At the DFT-r2SCAN level, Co4Ga6ScTi [Amm2, orthorhombic] shows a bulk modulus K of 130 GPa.
According to DFT-HSE06, Fe5Ni [C2/m, monoclinic] (remark: not the ground state) has a density of states within about 0.2 eV of the Fermi energy of 0.365 states/eV per atom, a spin polarization around the Fermi energy of -49.87 % and a highest spin magnetic moment among all atomic sites of 2.956 μB.